Computed values

HfF$_{4}$(100) with a single HfF$_{4}$ unit added, reaction HfI4* → HfI4(g) at the added Hf atom (originally bonded to 6 F), in-plane supercell area: 1.52 nm2 by ωB97M-V//r2SCAN+rVV10 (remark: not checked against measurements) -> energy cost of releasing the etch product from the surface into the gas phase 1.46 eV